Simulation summary

[r2SCAN meta-GGA] orthorhombic AcMnN2 [Pmmn, No. 59] (remark: the crystal is unstable): energy to give off N2 = 2.97 eV per molecule